compound, space group, method, result, expt.
Nb2MoRu, P4/mmm, r²SCAN, mean atomic volume 16 A^3/atom, -
orthorhombic metallic uranium, #63, MACE-MPA-0 (machine-learned potential), incompressibility 235 GPa, bulk modulus 100 GPa (orthorhombic)
tetragonal InK2Br4Cl, #107, r²SCAN, CBM effective mass 0.52 m_0, -
IrCo4Ag, P3m1, r²SCAN, density of states within about 0.2 eV of the Fermi energy 0.767 states/eV per atom; near-EF spin polarization -42.47 %; Hill shear modulus 61.96 GPa; polycrystalline Young's modulus (Hill) 168.7 GPa; elastic modulus C11 320.2 GPa; elastic modulus C12 197.9 GPa, -